Relaxed structures from a DFT study of Zn on Ge's site at the Lomer edge dislocation in Ge (Fd-3m)

They can include metastable forms and reference structures, such as a clean host or a free molecule. Learned potentials proposed many of the starting structures, and made any amorphous part.

The defect in the dipole's cell (Ge559Zn), relaxed in r2SCAN:
560
Lattice="19.962 -20.1924 -2.0262 19.9653 20.1924 1.9898 0 0 16.0607" pbc="T T T"
Ge 20.048 -18.034 -0.024
Ge 22.153 -16.596 -0.024
Ge 18.168 -16.541 -0.014
Ge 20.502 -12.273 -0.022
Ge 24.507 -12.274 -0.026
Ge 16.598 -12.216 -0.019
Ge 12.665 -12.09 -0.016
Ge 10.645 -10.769 -0.013
Ge 14.67 -10.77 -0.018
Ge 18.57 -10.797 -0.019
Ge 22.507 -10.82 -0.024
Ge 26.572 -10.847 -0.026
Ge 8.648 -6.778 -0.009
Ge 12.647 -6.777 -0.014
Ge 16.526 -6.613 -0.017
Ge 20.402 -6.492 -0.022
Ge 24.437 -6.446 -0.025
Ge 28.568 -6.301 -0.027
Ge 32.657 -6.29 -0.029
Ge 10.646 -5.483 -0.012
Ge 6.779 -5.27 -0.009
Ge 14.514 -5.272 -0.014
Ge 18.362 -5.059 -0.019
Ge 22.342 -5.031 -0.022
Ge 26.408 -4.95 -0.025
Ge 34.806 -4.923 -0.028
Ge 30.604 -4.756 -0.028
Ge 9.403 -1.317 -0.012
Ge 11.896 -1.319 -0.01
Ge 5.644 -0.825 -0.004
Ge 15.654 -0.826 -0.016
Ge 1.613 -0.741 0
Ge 19.688 -0.747 -0.018
Ge 23.733 -0.688 -0.02
Zn 33.43 -0.555 -0.024
Ge 37.471 -0.64 -0.031
Ge 27.855 -0.539 -0.025
Ge 32.942 -1.927 1.912
Ge 36.089 2.215 1.937
Ge 32.37 2.589 1.938
Ge 19.671 -19.443 1.982
Ge 22.342 -15.161 1.983
Ge 18.373 -15.128 1.989
Ge 20.405 -13.695 1.988
Ge 24.429 -13.741 1.982
Ge 16.521 -13.588 1.987
Ge 10.648 -9.431 1.996
Ge 14.671 -9.428 1.989
Ge 18.571 -9.402 1.988
Ge 22.51 -9.367 1.983
Ge 26.576 -9.343 1.981
Ge 30.61 -9.331 1.98
Ge 8.629 -8.111 1.998
Ge 12.662 -8.11 1.993
Ge 16.598 -7.984 1.99
Ge 20.498 -7.919 1.986
Ge 24.508 -7.915 1.982
Ge 28.583 -7.822 1.98
Ge 10.647 -4.18 1.996
Ge 6.872 -3.908 1.999
Ge 14.425 -3.91 1.994
Ge 18.176 -3.642 1.988
Ge 22.162 -3.596 1.985
Ge 26.285 -3.482 1.981
Ge 34.898 -3.471 1.999
Ge 30.644 -3.239 2.001
Ge 8.874 -2.605 1.995
Ge 12.421 -2.608 1.998
Ge 5.191 -2.222 2.001
Ge 16.102 -2.223 1.992
Ge 20.054 -2.155 1.989
Ge 24.08 -2.109 1.986
Ge 37.113 -2.094 1.958
Ge 28.266 -1.97 1.98
Ge 8.279 1.968 2
Ge 13.016 1.967 1.994
Ge 4.111 2.11 2.003
Ge 17.184 2.11 1.991
Ge 21.204 2.155 1.988
Ge 25.157 2.22 1.984
Ge 28.82 2.619 1.979
Ge 10.647 3.238 1.998
Ge 6.307 3.493 2
Ge 14.986 3.493 1.995
Ge 19.099 3.6 1.992
Ge 23.083 3.64 1.99
Ge 26.822 3.919 1.989
Ge 34.378 3.885 1.97
Ge 30.608 4.179 1.981
Ge 8.624 7.828 1.999
Ge 12.67 7.83 1.997
Ge 16.747 7.922 1.995
Ge 20.756 7.921 1.992
Ge 24.653 7.985 1.987
Ge 28.595 8.104 1.983
Ge 10.645 9.339 1.998
Ge 14.681 9.35 1.997
Ge 18.747 9.374 1.995
Ge 22.681 9.405 1.988
Ge 26.583 9.423 1.984
Ge 24.732 13.583 1.986
Ge 20.847 13.711 1.994
Ge 16.809 13.758 1.998
Ge 22.89 15.137 1.989
Ge 18.903 15.172 1.994
Ge 20.045 -18.039 3.993
Ge 18.163 -16.55 3.99
Ge 22.15 -16.596 3.989
Ge 20.503 -12.271 3.995
Ge 24.507 -12.274 3.99
Ge 16.597 -12.215 3.996
Ge 12.665 -12.089 3.999
Ge 10.645 -10.768 4.002
Ge 14.67 -10.769 3.997
Ge 18.57 -10.796 3.995
Ge 22.509 -10.818 3.992
Ge 26.572 -10.848 3.989
Ge 8.649 -6.778 4.006
Ge 12.646 -6.778 4.001
Ge 16.526 -6.613 3.998
Ge 20.402 -6.492 3.993
Ge 24.436 -6.447 3.99
Ge 28.559 -6.314 3.996
Ge 32.657 -6.304 3.99
Ge 10.646 -5.483 4.003
Ge 6.78 -5.271 4.005
Ge 14.514 -5.272 4.002
Ge 18.362 -5.059 3.996
Ge 22.342 -5.032 3.993
Ge 26.407 -4.951 3.987
Ge 34.818 -4.957 3.985
Ge 30.597 -4.782 3.985
Ge 9.401 -1.317 4.003
Ge 11.895 -1.318 4.005
Ge 5.638 -0.825 4.01
Ge 15.654 -0.826 3.999
Ge 1.601 -0.743 4.012
Ge 19.688 -0.748 3.997
Ge 23.733 -0.691 3.993
Ge 37.477 -0.684 3.973
Ge 33.374 -0.581 3.96
Ge 27.843 -0.549 3.983
Ge 7.867 0.551 4.007
Ge 13.426 0.551 4.002
Ge 3.759 0.691 4.009
Ge 17.53 0.692 3.998
Ge 21.573 0.747 3.996
Ge 25.612 0.825 3.992
Ge 35.594 0.834 3.957
Ge 29.371 1.324 3.98
Ge 31.869 1.322 3.971
Ge 10.648 4.775 4.005
Ge 6.441 4.956 4.008
Ge 14.853 4.956 4.003
Ge 18.914 5.034 3.999
Ge 22.892 5.058 3.997
Ge 26.731 5.279 3.994
Ge 34.478 5.258 3.974
Ge 30.61 5.482 3.987
Ge 8.596 6.308 4.007
Ge 12.696 6.309 4.005
Ge 16.824 6.454 4.002
Ge 20.854 6.493 3.999
Ge 24.721 6.619 3.997
Ge 28.606 6.775 3.99
Ge 32.61 6.772 3.98
Ge 18.744 10.828 4.002
Ge 22.681 10.8 3.996
Ge 26.588 10.765 3.993
Ge 14.679 10.856 4.004
Ge 24.657 12.211 3.992
Ge 16.746 12.283 4.003
Ge 20.752 12.281 3.999
Ge 12.668 12.376 4.002
Ge 19.079 16.614 4
Ge 23.08 16.556 3.998
Ge 21.196 18.041 3.992
Ge 19.674 -19.443 6.002
Ge 22.338 -15.163 5.999
Ge 18.362 -15.137 6.002
Ge 20.399 -13.701 5.999
Ge 24.426 -13.743 5.996
Ge 16.522 -13.583 6.004
Ge 10.648 -9.431 6.011
Ge 14.67 -9.428 6.006
Ge 18.57 -9.402 6.003
Ge 22.511 -9.365 5.998
Ge 26.573 -9.348 6
Ge 30.609 -9.336 5.997
Ge 8.629 -8.11 6.013
Ge 12.662 -8.11 6.008
Ge 16.598 -7.984 6.006
Ge 20.497 -7.919 6.001
Ge 24.509 -7.914 5.998
Ge 28.58 -7.831 5.999
Ge 10.647 -4.18 6.011
Ge 6.872 -3.909 6.014
Ge 14.425 -3.91 6.009
Ge 18.176 -3.642 6.003
Ge 22.161 -3.598 6
Ge 26.278 -3.489 5.996
Ge 34.936 -3.488 5.991
Ge 30.615 -3.241 5.992
Ge 8.874 -2.605 6.01
Ge 12.421 -2.608 6.013
Ge 5.191 -2.222 6.016
Ge 16.101 -2.223 6.007
Ge 20.053 -2.155 6.004
Ge 24.077 -2.108 6.002
Ge 37.132 -2.099 5.984
Ge 28.249 -1.962 5.995
Ge 32.972 -1.948 5.992
Ge 8.277 1.967 6.015
Ge 13.016 1.967 6.009
Ge 4.107 2.108 6.018
Ge 17.184 2.11 6.006
Ge 21.206 2.155 6.003
Ge 25.158 2.22 6
Ge 36.058 2.217 5.977
Ge 28.835 2.608 5.988
Ge 32.38 2.602 5.989
Ge 10.646 3.238 6.013
Ge 6.305 3.492 6.014
Ge 14.986 3.493 6.01
Ge 19.1 3.6 6.007
Ge 23.084 3.641 6.004
Ge 26.831 3.911 5.997
Ge 34.379 3.909 5.988
Ge 30.609 4.182 5.993
Ge 8.624 7.827 6.015
Ge 12.671 7.828 6.013
Ge 16.748 7.922 6.01
Ge 20.756 7.921 6.007
Ge 24.651 7.988 6.004
Ge 28.594 8.106 5.998
Ge 10.646 9.338 6.013
Ge 14.68 9.348 6.011
Ge 18.747 9.374 6.01
Ge 22.679 9.407 6.005
Ge 26.582 9.425 5.999
Ge 24.732 13.583 6.001
Ge 16.822 13.74 6.02
Ge 20.848 13.711 6.007
Ge 22.891 15.137 6.003
Ge 18.905 15.171 6.004
Ge 20.045 -18.038 8.013
Ge 22.15 -16.596 8.006
Ge 18.163 -16.55 8.01
Ge 20.502 -12.271 8.006
Ge 24.504 -12.278 8.005
Ge 16.597 -12.215 8.015
Ge 12.665 -12.089 8.018
Ge 26.568 -10.854 8.004
Ge 10.644 -10.768 8.019
Ge 14.669 -10.768 8.013
Ge 18.57 -10.796 8.011
Ge 22.508 -10.819 8.004
Ge 8.649 -6.779 8.022
Ge 12.647 -6.778 8.017
Ge 16.526 -6.613 8.014
Ge 20.402 -6.492 8.008
Ge 24.435 -6.448 8.006
Ge 28.561 -6.308 8.004
Ge 32.657 -6.304 8.002
Ge 10.646 -5.483 8.019
Ge 6.779 -5.271 8.021
Ge 14.514 -5.272 8.017
Ge 18.362 -5.059 8.011
Ge 22.342 -5.032 8.008
Ge 26.406 -4.951 8.005
Ge 34.811 -4.946 8.003
Ge 30.606 -4.77 8.003
Ge 9.401 -1.317 8.018
Ge 11.894 -1.318 8.02
Ge 5.638 -0.825 8.025
Ge 15.654 -0.826 8.014
Ge 1.602 -0.745 8.029
Ge 19.688 -0.748 8.012
Ge 23.731 -0.691 8.01
Ge 37.483 -0.687 7.998
Ge 27.837 -0.55 8.006
Ge 33.385 -0.55 8.002
Ge 7.867 0.551 8.022
Ge 13.426 0.551 8.017
Ge 3.759 0.691 8.025
Ge 17.53 0.692 8.014
Ge 21.573 0.748 8.012
Ge 25.608 0.826 8.009
Ge 35.607 0.835 7.995
Ge 29.363 1.324 8.001
Ge 31.859 1.325 8.005
Ge 10.647 4.774 8.021
Ge 6.439 4.955 8.022
Ge 14.853 4.955 8.018
Ge 18.916 5.033 8.015
Ge 22.894 5.057 8.012
Ge 26.739 5.272 8.005
Ge 34.478 5.267 7.999
Ge 30.61 5.481 8.002
Ge 8.595 6.306 8.021
Ge 12.696 6.307 8.019
Ge 16.825 6.453 8.017
Ge 20.856 6.492 8.014
Ge 24.726 6.613 8.009
Ge 28.607 6.775 8.004
Ge 32.608 6.775 7.997
Ge 18.749 10.821 8.022
Ge 22.68 10.802 8.011
Ge 26.588 10.766 8.008
Ge 14.681 10.85 8.021
Ge 24.657 12.212 8.007
Ge 16.751 12.272 8.024
Ge 20.751 12.282 8.014
Ge 12.669 12.369 8.02
Ge 19.09 16.603 8.016
Ge 23.081 16.554 8.013
Ge 21.198 18.041 8.008
Ge 19.671 -19.443 10.021
Ge 22.34 -15.162 10.015
Ge 18.372 -15.127 10.015
Ge 20.404 -13.695 10.011
Ge 24.427 -13.743 10.012
Ge 16.521 -13.587 10.021
Ge 10.648 -9.432 10.028
Ge 14.67 -9.428 10.022
Ge 18.57 -9.402 10.019
Ge 22.509 -9.368 10.013
Ge 26.572 -9.349 10.009
Ge 30.609 -9.336 10.009
Ge 8.628 -8.111 10.028
Ge 12.662 -8.11 10.024
Ge 16.597 -7.985 10.021
Ge 20.497 -7.92 10.017
Ge 24.507 -7.916 10.013
Ge 28.579 -7.832 10.008
Ge 10.647 -4.18 10.027
Ge 6.872 -3.909 10.029
Ge 14.425 -3.91 10.024
Ge 18.176 -3.642 10.018
Ge 22.161 -3.598 10.016
Ge 26.278 -3.489 10.014
Ge 34.936 -3.486 10.016
Ge 30.615 -3.241 10.014
Ge 8.874 -2.605 10.025
Ge 12.421 -2.608 10.028
Ge 5.191 -2.222 10.032
Ge 16.102 -2.223 10.022
Ge 20.053 -2.155 10.02
Ge 24.077 -2.108 10.018
Ge 37.132 -2.098 10.01
Ge 28.249 -1.962 10.016
Ge 32.971 -1.947 10.013
Ge 8.277 1.967 10.03
Ge 13.016 1.967 10.025
Ge 4.107 2.108 10.034
Ge 17.184 2.11 10.021
Ge 21.206 2.155 10.02
Ge 25.157 2.22 10.019
Ge 36.058 2.218 10.016
Ge 28.835 2.609 10.012
Ge 32.38 2.604 10.021
Ge 10.646 3.237 10.028
Ge 6.305 3.492 10.03
Ge 14.986 3.493 10.026
Ge 19.099 3.6 10.023
Ge 23.083 3.641 10.021
Ge 26.831 3.911 10.013
Ge 34.379 3.911 10.008
Ge 30.608 4.183 10.009
Ge 8.622 7.824 10.029
Ge 12.671 7.825 10.028
Ge 16.749 7.919 10.026
Ge 20.759 7.917 10.022
Ge 24.652 7.987 10.014
Ge 28.593 8.107 10.012
Ge 10.645 9.334 10.029
Ge 14.681 9.344 10.027
Ge 18.752 9.367 10.026
Ge 22.68 9.406 10.017
Ge 26.582 9.425 10.013
Ge 24.732 13.583 10.016
Ge 16.82 13.746 10.029
Ge 20.849 13.709 10.025
Ge 22.891 15.137 10.019
Ge 18.908 15.17 10.025
Ge 20.047 -18.035 12.03
Ge 22.152 -16.597 12.021
Ge 18.167 -16.541 12.014
Ge 20.501 -12.273 12.023
Ge 24.506 -12.274 12.02
Ge 16.598 -12.216 12.03
Ge 12.665 -12.09 12.034
Ge 10.645 -10.769 12.034
Ge 14.669 -10.77 12.028
Ge 18.569 -10.797 12.026
Ge 22.507 -10.82 12.021
Ge 26.571 -10.848 12.019
Ge 8.648 -6.779 12.037
Ge 12.646 -6.777 12.032
Ge 16.526 -6.613 12.029
Ge 20.402 -6.492 12.024
Ge 24.435 -6.448 12.02
Ge 28.558 -6.314 12.011
Ge 32.657 -6.303 12.015
Ge 10.645 -5.483 12.034
Ge 6.779 -5.271 12.036
Ge 14.514 -5.273 12.032
Ge 18.362 -5.06 12.027
Ge 22.341 -5.032 12.024
Ge 26.406 -4.952 12.023
Ge 34.815 -4.953 12.022
Ge 30.596 -4.783 12.02
Ge 9.401 -1.317 12.033
Ge 11.895 -1.318 12.035
Ge 5.639 -0.825 12.041
Ge 15.654 -0.826 12.03
Ge 1.601 -0.743 12.047
Ge 19.688 -0.748 12.028
Ge 23.733 -0.691 12.026
Ge 37.477 -0.683 12.023
Ge 33.375 -0.576 12.045
Ge 27.842 -0.549 12.028
Ge 7.867 0.551 12.038
Ge 13.426 0.551 12.032
Ge 3.759 0.691 12.041
Ge 17.53 0.692 12.029
Ge 21.573 0.748 12.027
Ge 25.612 0.825 12.026
Ge 35.595 0.837 12.033
Ge 29.372 1.324 12.021
Ge 31.869 1.327 12.038
Ge 10.647 4.774 12.036
Ge 6.44 4.955 12.038
Ge 14.853 4.955 12.034
Ge 18.915 5.033 12.03
Ge 22.893 5.057 12.029
Ge 26.731 5.279 12.017
Ge 34.477 5.26 12.024
Ge 30.608 5.484 12.017
Ge 8.595 6.306 12.037
Ge 12.696 6.307 12.036
Ge 16.824 6.453 12.034
Ge 20.856 6.491 12.031
Ge 24.721 6.619 12.021
Ge 28.604 6.777 12.018
Ge 32.609 6.772 12.014
Ge 18.749 10.822 12.031
Ge 22.682 10.799 12.027
Ge 26.588 10.764 12.023
Ge 14.681 10.85 12.034
Ge 24.657 12.211 12.023
Ge 16.75 12.274 12.033
Ge 20.753 12.281 12.031
Ge 12.669 12.369 12.036
Ge 19.09 16.604 12.035
Ge 23.082 16.554 12.029
Ge 21.198 18.041 12.027
Ge 19.681 -19.45 14.032
Ge 22.341 -15.162 14.03
Ge 18.368 -15.135 14.033
Ge 20.4 -13.7 14.03
Ge 24.428 -13.741 14.027
Ge 16.521 -13.588 14.035
Ge 10.648 -9.431 14.042
Ge 14.671 -9.428 14.036
Ge 18.571 -9.402 14.034
Ge 22.51 -9.367 14.029
Ge 26.575 -9.343 14.027
Ge 30.609 -9.331 14.025
Ge 8.628 -8.111 14.044
Ge 12.662 -8.11 14.039
Ge 16.597 -7.985 14.036
Ge 20.497 -7.919 14.032
Ge 24.508 -7.915 14.029
Ge 28.583 -7.823 14.026
Ge 10.647 -4.18 14.042
Ge 6.872 -3.909 14.045
Ge 14.426 -3.91 14.039
Ge 18.176 -3.642 14.034
Ge 22.162 -3.596 14.031
Ge 26.284 -3.483 14.029
Ge 34.898 -3.464 14.013
Ge 30.64 -3.238 14.004
Ge 8.874 -2.605 14.041
Ge 12.421 -2.608 14.043
Ge 5.192 -2.222 14.048
Ge 16.102 -2.223 14.037
Ge 20.054 -2.155 14.035
Ge 24.08 -2.109 14.034
Ge 37.115 -2.093 14.035
Ge 28.265 -1.971 14.031
Ge 8.279 1.968 14.045
Ge 13.016 1.967 14.04
Ge 4.11 2.109 14.049
Ge 17.184 2.11 14.037
Ge 21.204 2.155 14.035
Ge 25.157 2.22 14.035
Ge 28.821 2.62 14.021
Ge 10.646 3.237 14.044
Ge 6.306 3.492 14.045
Ge 14.985 3.493 14.041
Ge 19.099 3.599 14.038
Ge 23.083 3.639 14.036
Ge 26.822 3.919 14.022
Ge 34.378 3.888 14.024
Ge 30.606 4.182 14.02
Ge 8.623 7.827 14.044
Ge 12.67 7.828 14.043
Ge 16.748 7.921 14.041
Ge 20.756 7.921 14.038
Ge 24.653 7.985 14.032
Ge 28.595 8.104 14.029
Ge 10.645 9.337 14.045
Ge 14.68 9.348 14.043
Ge 18.748 9.373 14.041
Ge 22.681 9.405 14.034
Ge 26.583 9.423 14.03
Ge 24.732 13.582 14.032
Ge 16.822 13.743 14.039
Ge 20.849 13.71 14.041
Ge 22.891 15.137 14.035
Ge 18.906 15.172 14.044
Ge 32.936 -1.921 14.089
Ge 36.088 2.218 14.056
Ge 32.368 2.594 14.075
Ge 13.426 0.551 16.047
Ge 17.53 0.692 16.044
Ge 21.573 0.747 16.042
Ge 25.618 0.82 16.04
Ge 35.542 0.824 16.023
Ge 31.844 1.23 16.032
Ge 29.367 1.351 16.03
Ge 14.853 4.956 16.048
Ge 18.915 5.034 16.045
Ge 22.893 5.058 16.043
Ge 26.735 5.273 16.036
Ge 34.48 5.256 16.03
Ge 30.611 5.477 16.032
Ge 16.824 6.454 16.048
Ge 20.855 6.493 16.045
Ge 24.725 6.615 16.039
Ge 28.608 6.772 16.035
Ge 32.611 6.768 16.028
Ge 18.745 10.828 16.049
Ge 22.681 10.8 16.042
Ge 26.588 10.764 16.039
Ge 14.679 10.856 16.05
Ge 24.657 12.211 16.038
Ge 20.752 12.281 16.046
Ge 23.081 16.555 16.044
Ge 21.196 18.042 16.043
Ge 7.871 0.551 16.053
Ge 3.767 0.69 16.056
Ge 10.647 4.775 16.051
Ge 6.44 4.955 16.053
Ge 8.595 6.308 16.052
Ge 12.696 6.309 16.051
Ge 16.746 12.283 16.052
Ge 12.668 12.376 16.054
Ge 19.08 16.613 16.052
